According to r2SCAN, polar Pca2₁ orthorhombic ZrO$_{2}$ (0% biaxially strained (011) film, homogeneous polarization reversal by polar/spacer layer interchange) (remark: not checked against measurements) has a ferroelectric switching barrier of 41.7 meV per formula unit and a half the switched polarization along c of 51.7 μC/cm².